Calculated properties

[r²SCAN] Gd₃NbO₇ in Cmcm: volume = 13 Å3/atom
[r²SCAN] Ca₂TeO₅ in C2/c: volume = 13 Å3/atom
[r²SCAN] ZrTi₃N in Pm3̄m: volume = 15 Å3/atom
[r²SCAN] Li₂SiS₃ in Cmc2₁: volume = 20 Å3/atom
[r²SCAN] LiHoGe in P6̄2m: volume = 20 Å3/atom
[r²SCAN] Sc₆Ni₂Si in Immm: volume = 19 Å3/atom
[r²SCAN] Ni₉O₁₀ in P1̄: volume = 9 Å3/atom
[r²SCAN] Ti₅As₃ in P6₃/mcm: volume = 16 Å3/atom
[GGA-PBEsol] ZnCo₂O₅ in C2/m: volume = 9 Å3/atom